Computed values

I atom elimination from CClI2 upon gas-phase electron capture to leave the CClI⁻ anion
functional: B2GP-PLYP-D3(BJ)//ωB97X-D3(BJ)
remark: not checked against measurements
thermochemical threshold energy at 0 K: -0.10 eV

the gas-phase dissociative ionization e⁻ + ZrI3 → ZrI2⁺ + I + 2 e⁻
functional: ωB97M-V//ωB97X-D3(BJ)
remark: not checked against measurements; includes a large, rough spin-orbit shift
thermochemical threshold energy at 0 K: 10.67 eV

the gas-phase dissociative electron attachment e⁻ + Ta(O)Me3 → Ta(O)Me2⁻ + CH3
functional: r²SCAN-D4//ωB97X-D3(BJ)
remark: not checked against measurements
thermochemical threshold energy at 0 K: 2.45 eV

gas-phase dissociative electron attachment e⁻ + BH2(NHtBu) → BH(NHtBu)⁻ + H
functional: B2GP-PLYP-D3(BJ)//ωB97X-D3(BJ)
remark: not checked against measurements
thermochemical threshold energy at 0 K: 4.60 eV

gas-phase dissociative ionization e⁻ + GaH2(NHtBu) → GaH(NHtBu) + H⁺ + 2 e⁻
functional: PBE0-D3(BJ)//ωB97X-D3(BJ)
remark: not checked against measurements
thermochemical threshold energy at 0 K: 16.95 eV

gas-phase dissociative electron attachment e⁻ + MoO2(NMe2) → MoO(NMe2)⁻ + O
functional: B2GP-PLYP-D3(BJ)//ωB97X-D3(BJ)
remark: not checked against measurements; spin-contaminated
thermochemical threshold energy at 0 K: 6.16 eV

gas-phase dissociative ionization e⁻ + RhCp(C2Me2) → Rh(C2Me2)⁺ + Cp + 2 e⁻, C2Me2: 2-butyne
functional: ωB97M-V//ωB97X-D3(BJ)
remark: not checked against measurements; a ground state's spin is unsure
thermochemical threshold energy at 0 K: 10.53 eV

gas-phase dissociative ionization e⁻ + V(NEtMe) → V⁺ + NEtMe + 2 e⁻
functional: r²SCAN-D4//ωB97X-D3(BJ)
remark: not checked against measurements
thermochemical threshold energy at 0 K: 9.85 eV

gas-phase ion-pair formation e⁻ + GeCpMe3 → GeMe3⁺ + Cp⁻ + e⁻
functional: PBE0-D3(BJ)//ωB97X-D3(BJ)
remark: not checked against measurements
thermochemical threshold energy at 0 K: 7.23 eV

dissociative electron ionisation of an isolated SiF3(SH) molecule into SiF2(SH)⁺, atomic fluorine and 2 outgoing electrons
functional: ωB97M-V//ωB97X-D3(BJ)
remark: not checked against measurements
thermochemical threshold energy at 0 K: 14.67 eV

O atom elimination from HCOCl upon gas-phase electron capture to leave the CHCl⁻ anion
functional: r²SCAN-D4//ωB97X-D3(BJ)
remark: not checked against measurements
thermochemical threshold energy at 0 K: 6.49 eV

the gas-phase dissociative ionization e⁻ + AlMe2(iBu) → AlMe2⁺ + iBu + 2 e⁻
functional: CCSD(T)//ωB97X-D3(BJ)
remark: not checked against measurements
thermochemical threshold energy at 0 K: 9.56 eV

O atom elimination from RhOCl upon gas-phase electron capture to leave the RhCl⁻ anion
functional: B2GP-PLYP-D3(BJ)//ωB97X-D3(BJ)
remark: not checked against measurements
thermochemical threshold energy at 0 K: 2.64 eV

the gas-phase dissociative ionization e⁻ + Ir(SiH3)(CO)2 → Ir(CO)2 + SiH3⁺ + 2 e⁻
functional: CCSD(T)//ωB97X-D3(BJ)
remark: not checked against measurements; includes a large, rough spin-orbit shift
thermochemical threshold energy at 0 K: 11.00 eV

gas-phase dissociative ionization e⁻ + SiCl2(NMe2) → SiCl(NMe2) + Cl⁺ + 2 e⁻
functional: r²SCAN-D4//ωB97X-D3(BJ)
remark: not checked against measurements
thermochemical threshold energy at 0 K: 15.98 eV

gas-phase dissociative electron attachment e⁻ + GaMe2(O2CH) → GaMe2 + O2CH⁻
functional: PBE0-D3(BJ)//ωB97X-D3(BJ)
remark: not checked against measurements
thermochemical threshold energy at 0 K: 1.54 eV

gas-phase ion-pair formation e⁻ + ScMe3 → ScMe2⁺ + CH3⁻ + e⁻
functional: ωB97M-V//ωB97X-D3(BJ)
remark: not checked against measurements
thermochemical threshold energy at 0 K: 8.88 eV

gas-phase ion-pair formation e⁻ + SiH3(NsBu2) → SiH3⁻ + NsBu2⁺ (rearranged) + e⁻
functional: ωB97M-V//ωB97X-D3(BJ)
remark: not checked against measurements
thermochemical threshold energy at 0 K: 6.80 eV

the gas-phase dissociative electron attachment e⁻ + RhBr4 → RhBr3 + Br⁻
functional: B2GP-PLYP-D3(BJ)//ωB97X-D3(BJ)
remark: not checked against measurements; a ground state's spin is unsure
thermochemical threshold energy at 0 K: -1.44 eV

dissociative electron ionisation of an isolated GeF2Br molecule into GeFBr⁺, atomic fluorine and 2 outgoing electrons
functional: CCSD(T)//ωB97X-D3(BJ)
remark: not checked against measurements
thermochemical threshold energy at 0 K: 13.52 eV

gas-phase dissociative electron attachment e⁻ + GaMe(OSiMe3) → GaMe + OSiMe3⁻
functional: PBE0-D3(BJ)//ωB97X-D3(BJ)
remark: not checked against measurements
thermochemical threshold energy at 0 K: 0.30 eV

gas-phase DEA channel GaF3(CO) + e⁻ → GaF2(CO)⁻ (as loosely bound fragments) + F
functional: PBE0-D3(BJ)//ωB97X-D3(BJ)
remark: not checked against measurements
thermochemical threshold energy at 0 K: 2.52 eV

gas-phase dissociative ionization e⁻ + 4-MeOC6H4NH2 → C7H8NO (SMILES COc1ccc([NH])cc1) + H⁺ + 2 e⁻, parent molecule: 4-methoxyaniline
functional: B2GP-PLYP-D3(BJ)//ωB97X-D3(BJ)
remark: this method's mean absolute error is over its lab check's limit; spin-contaminated
thermochemical threshold energy at 0 K: 17.40 eV

gas-phase dissociative electron attachment e⁻ + Zr(MeCp)Me → Zr(MeCp) + CH3⁻
functional: ωB97M-V//ωB97X-D3(BJ)
remark: not checked against measurements; a ground state's spin is unsure
thermochemical threshold energy at 0 K: 3.09 eV